Computed values

* CoPS (space group No. 31), +1% [100] uniaxial strain: revTPSS ΔE vs. the undeformed cell 0.924 meV per atom, uniaxial stress (+ tensile, − compressive) 2.283 GPa